Computed values

At the RPBE level, the Σ97 (5 5 12)[1-10] symmetric tilt grain boundary in bcc W (remark: not checked against measurements) shows a work of separation into two free surfaces of 4.94 J m⁻².